DFT results

hybrid DFT (HSE06) gives K replacing Ga (K_Ga) in monoclinic gallium oxide (charge -1, spin 1/2, on the Ga site with 6 O at a mean 2.00 Å, about C1 symmetry, nucleus: O with 3 Ga at 1.85 to 1.97 Å, 2.5 Å from the atom with the most spin) (remark: this charge is never the stable one) a ¹⁷O HFC principal value Aii (lowest in magnitude) of -12.5 MHz, a ¹⁷O principal hyperfine coupling constant (middle by magnitude) of -12.8 MHz, a ¹⁷O A-tensor eigenvalue of largest magnitude of -75.1 MHz and an A_iso^core(¹⁷O) of 17.5 MHz.
harmonic transition-state theory on optB88-vdW//rev-vdW-DF2 gives SiH2I2* dissociating into SiHI2* and H* on Ru/Si-terminated RuSi (CsCl type) (110) precovered with 3.1 PF3 per square nanometre (slab cell with a surface area of 0.97 nm²) (remark: the same calculation in rev-vdW-DF2 missed its lab check on clean surfaces' barriers) a log10 of the reverse reaction rate per site in s⁻¹ at unit coverages and 300 °C of 4.4 and a log10 of the reactive uptake coefficient at 300 °C, excluding site blocking by the layer of 0.0.
r2SCAN ΔSCF on r2SCAN+rVV10 geometries gives a Cl atom (bonded to Ge, and to Ni of the surface; one of 2 alike) of intact adsorbed GeCl4 on NiSi(010) (clean surface, Pnma indexing, b = shortest axis) (θ = 0.89 nm⁻²) (remark: its lab check passed, but had no case like this; the thin slab distorts; the surface is metastable, as it has a lower form; partly dissociated, with a bond stretched by over 18%; at best metastable, as a reacted form is lower) a Cl 2p3/2 core-level binding energy (CLBE, Fermi-level reference, aligned to one measured peak) of 197.90 eV.
r2SCAN+rVV10 predicts that the etch step *GaCl + HCl(g) → *GaCl-Cl + H (on 1 N), where Cl is shared with Ga and Ga (HCl splitting its H-Cl bond) on GaN(0001), with three Cl for every four top Ga atoms (at a site where one Ga atom starts bonded to N at 1.94, N at 1.95, N at 1.97, Cl at 2.17 Å, 1.05 nm² cell) (remark: the polar slab has an unscreened field) has a ZPE correction to the adsorption energy before reaction of 0.03 eV and a zero-point energy correction to the reaction energy, from separated reactants to product of 0.16 eV.
hybrid DFT (HSE06) gives a substitutional Ga dopant (Ga_C) in cubic diamond (carbon) (charge 0, spin 1/2, about C3v symmetry, nucleus: Ga with 4 C at 1.78 to 1.86 Å, part of the defect, 1.86 Å from the atom with the most spin) a ⁶⁹Ga quadrupolar coupling constant CQ of 88.0 MHz, a ηQ of 0.00, a Voronoi spin population of the atom of 0.078 electrons, a site-projected net spin of s character (PAW sphere) of -0.006 electrons, a p contribution to the site's PAW-sphere spin magnetisation of 0.109 electrons and a d-orbital spin population in the atom's PAW sphere of 0.034 electrons.
r2SCAN with half a core hole predicts that a hydroxyl's O at interstitial H (charge +1) in amorphous In-Zn-O with In:Zn = 1:2 (remark: such values missed their lab check; a learned potential made the glass; some sites aren't minima in HSE06; some sites include a lasting rearrangement of the glass) has an O K-edge XAS centroid (528–548 eV, 1 eV broadening, calibrated to the measured ZnO peak, averaged over the 3 O sites bonded to 2 In) of 539.87 eV, a centre of gravity of the oxygen K-edge absorption spectrum in the range 528–548 eV (broadened by 1 eV, calibrated to the experimental ZnO peak), mean for the 6 sites with 2 In and 1 Zn nearest neighbours of 540.15 eV, a centre of gravity of the oxygen K-edge absorption spectrum in the range 528–548 eV (broadened by 1 eV, calibrated to the experimental ZnO peak), mean for the 9 sites with 1 In and 2 Zn nearest neighbours of 539.91 eV, an O K-edge XAS centroid (528–548 eV, 1 eV broadening, calibrated to the measured ZnO peak, averaged over the 6 O sites bonded to 3 Zn) of 540.45 eV, a shift in the O K-edge absorption threshold from that of the same atom with no defect, average of 27 sites of 2.01 eV and a shift of the O K-edge absorption threshold with respect to the same atom in the absence of the defect, minimum across 27 sites of 1.13 eV.
ωB97M(2) with measured sublimation enthalpies predicts that the gas–solid reaction W(C6H6)2(g) + 3 N2H4(g) -> W(s) + C6H6(g) + 6 HCN(g) + 6 H2(g) (remark: the same calculation in ωB97M-V missed its lab check) has a ΔHr at 298 K of 2.90 eV.
r2SCAN+rVV10 predicts that the band of the symmetric C-H stretch of CH3 bonded to Si (3 modes per cell) at the reacting site after the step O-H* + SiMe3(NMe2) → O-SiMe3* + HNMe2 on hydroxyl-covered (0001) facet of hexagonal-phase La2O3 (10.0 OH/nm²) (1.2 nm² per periodic cell) (remark: not checked against measurements; one of several forms of this termination; the product may have lower forms) has an IR band intensity per simulation cell (electric field along the surface normal) of 1.9 km/mol.
ωB97M-V/SMD//B3LYP-D4 predicts that the aqueous cleavage of the B-O bond of BF2-OSi(OH)3 (a cluster model of borosilicate glass) by F⁻ with NH4⁺ (3 extra explicit H2O, [preassociated etchant] = 1 M, associative mechanism) (remark: this method missed its lab check; no saddle was found, so a constrained structure stands in for it) has a TS1 electronic energy relative to infinitely separated reactants (B-O bond forming, 2 H transfers) of -55.4 kJ mol⁻¹.
PBEsol + Kubo-Greenwood predicts that randomly placed Sn atoms on Al sites in Al in Fm-3m (25.0 per 100 lattice sites, atoms at rest, averaged over directions) (remark: the lattice partly rebuilt itself on relaxing; a cell changed shape, which a film might not allow) has a residual resistivity ρ0 of 17.8 μΩ-cm and a ρ_res/c (c = defect concentration) of 0.71 μΩ cm per % of sites.
r2SCAN+rVV10 gives the etch step F2(g) → 2 F (each on 1 Ge) (F2 breaking its F-F bond) on bare Ge(111), with adatoms and rest atoms (2×2) (1.66 nm² cell) a ZPE correction to the reaction energy (separated reactants → product) of 0.06 eV.
r2SCAN+rVV10 gives the ligand transfer O* + SO2Cl2 → O-SO2Cl* + Cl*, which hands Cl to a top Y atom (originally bonded to 5 O) on clean bixbyite Y2O3(111) (1.94 nm² slab cell) (remark: the saddle covers only a later part of the step) a chlorine-yttrium distance in the transition-state geometry, for the bond that forms of 3.67 Å, a sulfur-oxygen distance in the transition-state geometry, for the bond that forms of 1.61 Å, a r(S-Cl) at the TS, bond broken of 2.63 Å and a lower bound on the imaginary frequency of the transition state of 127 cm^-1.
hybrid DFT (HSE06) predicts that a Zr vacancy (V_Zr) in tetragonal zirconium silicate in I41/amd (overall spin moment 1 μB when the defect charge is -1, 0 μB when it is -2) (remark: one charge is never the lowest (negative U); such energies were too low in their lab check) has a classical (Franck-Condon) emission energy for radiative electron capture at charge -1 of 3.45 eV, a vertical defect-to-conduction-band transition energy, initial charge -2 of 6.09 eV, a vertical photoluminescence energy for hole capture at charge -2 of 0.37 eV and an E_opt (vertical), hole photoionization to the valence band from charge -1 of 3.01 eV.
hybrid DFT (HSE06) gives V_O with added S near the a-HfO2/a-In2O3 interface (5.4 Å into the a-HfO2 from interface 1) (remark: one site in one model; shallow levels aren't counted; the defect moves or rebonds away from this site; includes a wider rearrangement of the stack; a more oxidized form may be more stable; its depth differs with its charge) a stable charge state q for any EF in the a-In2O3 gap of 6 e.
r2SCAN+rVV10 gives the band of the torsion of CH3 bonded to N (mixed with the skeletal bend at Hf bonded to three N and O; skeletal bend at N bonded to two C and Hf; one mode per cell) at the reacting site after the step Al-O-H* + Hf(NMe2)4 → Al-O-Hf(NMe2)3* + HNMe2 (earlier: AlMe3 monomer binds at O-H and loses Me as CH4, then H2O replaces the grafted group's Me with OH, releasing CH4 (twice)) on α-cristobalite SiO2(101) with a single-silanol density of 4.9 nm⁻² (1.6 nm² per periodic cell) (remark: such values missed their lab check in r2SCAN+rVV10; the product may have lower forms; less sure, as it couples to atoms that were held) a ν̃_harm of 305 cm^-1 and a harmonic band position after H → D exchange of 266 cm^-1.
DD-r2SCAN predicts that Ag replacing Hf (Ag_Hf) in HZO in Pc (spin magnetic moments of 2 and 1 μB in charge states +1 and 0, respectively, metastable in charge state 0) (remark: the same atoms are lower as another defect; the carrier changes its orbital on the way; the host also self-traps holes; such barriers missed their lab check, and real ones can be far lower) has a nonradiative hole capture barrier in the Marcus approximation, charge state 0 before capture of 0.01 eV.
rev-vdW-DF2 gives Mo((CH3)3CN)2Cl2 adsorbed on Mo(110) precovered with 5.7 CH3 per nm² (slab cell with a surface area of 1.75 nm²) (remark: this method missed its lab check on clean surfaces; a ligand has nearly left the adsorbed molecule; an adsorbed state may be short-lived; it may split as it lands) a ΔE_ads relative to the clean surface (positive = weaker adsorption) of 3.07 eV.
r2SCAN+rVV10 gives the band of the symmetric N-H stretch of weakly hydrogen-bonded NH2 bonded to Hf and Si (one mode per cell) at the reacting site before the step N-H* + N-HfCl3* → (N)2HfCl2* + HCl (earlier: HfCl4 binds at N-H and loses Cl as HCl) on NH2/NH-terminated β-Si3N4(0001) (6.0 NH2 nm⁻², 6.0 NH nm⁻²) (1.5 nm² per periodic cell) an average bond length for the stretching mode of 1.014 Å, a bond-parallel Cartesian force constant k∥ between the two bonded atoms of 40.5 eV/Å² and a hydrogen-bond H···acceptor distance (Cl or N acceptor) of 2.35 Å.
HSE06 on r2SCAN geometries gives hexagonal SiC (4H, P6₃mc) with 1.3×10²¹ Mg atoms/cm³ occupying 2.78% of the C positions (periodic array of neutral dopants, site beside 4 Si (quasi-cubic), at the undoped r2SCAN lattice, site symmetry 1, no spin-orbit coupling) (remark: not checked against measurements; another form is close in energy, and other methods may prefer it) a band velocity relative to the undoped band's, corrected for the dopant array's band folding, valence band, at the level one hole per dopant would reach of 0.93, a spectral weight kept by the valence band after unfolding, at the nominal EF for one hole per dopant of 84 %, a Mg character of the VB at the one-hole-per-dopant Fermi level of 0.2 % and an undoped-host share of the valence band on the replaced atom at the Fermi level for one hole per dopant of 1.9 %.
LAK with a full core hole on r2SCAN geometries predicts that an O atom (neighbours In at 2.06 Å (which has 5 O), In at 2.17 Å (6 O), In at 2.25 Å (6 O), In at 2.30 Å (5 O)) in amorphous In-Zn-O with In:Zn = 2:1 (no defects, quench #7, broadening = 1 eV, energy calibrated to expt. ZnO peak) (remark: such values missed their lab check; a learned potential made the glass) has a leading-edge position of the O K-edge XAS at σ_abs = 0.25 Mb of 531.54 eV, a center of gravity of the O K-edge absorption from 528 to 548 eV of 538.49 eV, an O K-edge NEXAFS peak position (1st of 4) of 533.4 eV, an O K-edge NEXAFS peak energy (2nd peak out of 4) of 538.5 eV, an O K-edge absorption peak energy (3rd of 4 peaks) of 541.5 eV and an O K-edge XANES peak energy (peak 4 of 4) of 545.2 eV.
RPBE//r2SCAN+rVV10 gives the removal of one surface atom as IrCl(g) on initially bare Ir(100), after adsorbing 10.2 Cl per nm² (1.18 nm² cell) (remark: not checked against measurements; an upper bound) a minimum removal energy over the sites sampled, any ligands coming from the surface of 5.06 eV.
rev-vdW-DF2 gives the band of the O-Si stretch of SiH bonded to Hf and two O (one mode per cell) at the reacting site after the step O-H* + SiH3(NSi2H6) → O-SiH3* + disilazane on hydroxylated monoclinic HfO2(-111), with 2.3 terminal OH and 2.3 bridging OH per nm² (1.3 nm² cell) (remark: such values missed their lab check in r2SCAN+rVV10; the product may have lower forms) a ν̃_harm of 692 cm^-1.
rev-vdW-DF2 predicts that an ordered monolayer of the carboxylic acid C11H5F17O2 (R-COOH → RCOO* + ½ H2, R = 1H,1H,2H,2H-perfluorodecyl) on bare Ti(0001) (2.69 molecules per nm², 1 per cell) (remark: not checked against measurements; r2SCAN+rVV10's magnetism here may be an artefact) has a substrate work function before coating of 4.56 eV.
LAK on r2SCAN geometries gives an In atom (bonded to 4 O; 3.77 Å from the defect) at an O vacancy (charge 0; the missing O was bonded to 3 In; nearest metals In at 1.8 Å, In at 2.0 Å, In at 2.6 Å, In at 3.5 Å and In at 3.8 Å) in In2O3 in the amorphous state (remark: such values missed their lab check, which had only other elements; a learned potential made the glass; the structure isn't a minimum in HSE06; the sign means little, as η is near 1) a C_Q(¹¹⁵In) of -117 MHz.